Simulation summary

When Al₃In₄P₆Sb in Cm (+1.5% shear, axes [001] and [010]) is calculated with PET-OMAD-S (machine-learned potential) (remark: without LO-TO splitting), the highest zone-center phonon is 422 cm-1.
When ZnAg₂Cu₂ in I4/mmm is calculated with PET-OMat-S (machine-learned potential), the lowest optical phonon at the zone centre (negative if imaginary) is 85.29 cm⁻¹.
We ran HSE06 on TiZr5 in C2/m (remark: without LO-TO splitting) and found that its highest zone-center phonon is 198 cm-1.
We ran MS-B86bl on ScTi3Sb2P2 in P3m1 and found that its density of states within about 0.2 eV of the Fermi level is 0.557 states/eV per atom.